Computed values

formula & symmetry & system & functional & remark & result \\
\hline
monoclinic ZrO2 & P21/c & Ga on Zr's site next to N on O's site, charge +1, spin 1/2, on the O site with 3 Zr at a mean 2.09 Å, about C1 symmetry, nucleus: Zr with 7 O at 2.02 to 2.37 Å, 3.29 Å from the atom with the most spin & PBEsol on HSE06 geometries & this charge is never the stable one & ⁹¹Zr quadrupole coupling constant CQ 37.7 MHz; net spin within the atom's Voronoi cell 0.011 electrons \\
ordered Hf0.5Zr0.5O2 & Pc, monoclinic & Sr(Hf)–H(i) complex, polar orthorhombic phase, Hf and Zr in alternate (001) planes, charge 0, spin 1/2, about C1 symmetry, nucleus: Zr with 7 O at 2.02 to 2.29 Å, 4.02 Å from the atom with the most spin & DD-PBE0 on HSE06 geometries & this charge is never the stable one & ⁹¹Zr quadrupole coupling constant CQ 25.0 MHz; net spin within the atom's Voronoi cell 0.009 electrons \\
ferroelectric orthorhombic hafnia & - & La(Hf)–Zr(Hf) complex, charge 0, spin 1/2, about C1 symmetry, nucleus: Zr with 7 O at 1.98 to 2.31 Å, part of the defect, 3.69 Å from the atom with the most spin & DD-PBE0 on HSE06 geometries & a lower, rearranged state exists; the electron may be partly the host's own & ⁹¹Zr quadrupole coupling constant CQ 30.1 MHz; net spin within the atom's Voronoi cell 0.000 electrons \\
ZrSiO4 & I41/amd & interstitial H next to interstitial H, charge +1, spin 1/2, about C1 symmetry, nucleus: Zr with 8 O at 2.16 to 2.49 Å, with the most spin & DD-PBE0 on HSE06 geometries & not checked against measurements; this charge is never the stable one & ⁹¹Zr quadrupole coupling constant CQ -57.3 MHz \\
aluminum nitride (AlN) & - & Zr(Al)–V(N) complex, charge 0, spin 1, about Cs symmetry, nucleus: Zr with 4 N at 2.10 to 2.86 Å, part of the defect and with the most spin & r²SCAN on HSE06 geometries & not checked against measurements & ⁹¹Zr quadrupole coupling constant CQ 19.7 MHz \\